| formula | symmetry | case | theory | result |
|---|---|---|---|---|
| cubic HfZrZn₄ | F4̄3m, no. 216 | - | DFT (PBEsol) | density of states N(E) averaged over approximately E_F ± 0.4 eV 0.943 states/eV per atom |
| orthorhombic IrPTe (010) | Pmn2₁, no. 31 | film thickness 19.6 Å | hybrid DFT (HSE06) | calculated band gap 0.00 eV |
| Na3BS3 | C2/c | - | DD-r²SCANH | calculated maximum gap around the Fermi energy 4.923 eV; calculated ε(lowest unoccupied) − ε(highest occupied) 4.923 eV |
| hexagonal MnNi₃ (0001) | P6₃/mmc, no. 194 | film thickness 6.1 Å | DFT (r2SCAN) | workfunction 4.60 eV |